Within r²SCAN+rVV10, wurtzite BeO with Zn on 16.7% of the cation sites (stress-free, one quasi-random Be40Zn8O48 cell) (remark: not checked against measurements) is found to have an electromechanical coupling kt² of 0.8 %.
wurtzite AlN ((0001) film at -2% biaxial strain) was studied in PBEsol (remark: the same calculation in r2SCAN+rVV10 missed its lab check), where its electromechanical coupling kt² equals 4.3 %.
wurtzite AlN with Ge on 12.5% of the cation sites and compensating vacancies on 4.17% of the cation sites (stress-free, one quasi-random Al40Ge6N48 cell) was studied in r2SCAN (remark: the same calculation in r2SCAN+rVV10 missed its lab check), where its electromechanical coupling kt² equals 6.1 %.
wurtzite AlN with Dy on 25% of the cation sites (stress-free, one quasi-random Al36Dy12N48 cell) was studied in r2SCAN (remark: the same calculation in r2SCAN+rVV10 missed its lab check), where its electromechanical coupling kt² equals 9.7 %.
Sc-doped wurtzite AlN with Sc on 20.8% of cation sites (0 GPa, Al₃₈Sc₁₀N₄₈ quasirandom supercell, single configuration) was studied in r2SCAN (remark: the same calculation in r2SCAN+rVV10 missed its lab check), where its electromechanical coupling kt² equals 12.5 %.
wurtzite ZnO with Li on 4.17% of the cation sites and B on 4.17% of the cation sites (stress-free, one quasi-random Zn44Li2B2O48 cell) was studied in HSE06 (remark: not checked against measurements), where its electromechanical coupling kt² equals 6.5 %.
zinc- and zirconium-codoped wurtzite AlN, with 16.7% and 16.7% of cation sites occupied, respectively ((0001) epitaxial film, -2% biaxial strain, alloy modeled by one Al₃₂Zn₈Zr₈N₄₈ SQS) was studied in PBEsol (remark: the same calculation in r2SCAN+rVV10 missed its lab check), where its electromechanical coupling kt² equals 7.4 %.
wurtzite Al0.67Sc0.33N with Ca on 8.33% of the cation sites and Si on 8.33% of the cation sites (stress-free, one quasi-random Al24Sc16Si4Ca4N48 cell) was studied in r²SCAN+rVV10 (remark: this method missed its lab check), where its electromechanical coupling kt² equals 20.4 %.